Calculated properties

Compound & Space group & Theory & Remark & Enthalpy of formation [eV/atom] \\
\hline
Mg6SnSiNF & F-43m & PET-MAD-S 1.6 (machine-learned potential) & - & -0.8 \\
Mg2Al3GaO8 & R-3m & r²SCAN & - & -3.1 \\
Cs4KCuO2Te & P4/mmm & WC & doubtful: it includes the strain energy of another functional's geometry & -1.0 \\
SrTe3 & P-42_1m & WC & doubtful: it includes the strain energy of another functional's geometry & -0.8 \\